First-principles data

According to PBE, ZrCl3 (P63/mcm) has a m_spin(Zr) of 0.00 Bohr magnetons.
At the r2SCAN+D4 level, Au2Zr (I4/mmm, no. 139) shows a m_spin(Zr) of 0.21 Bohr magnetons.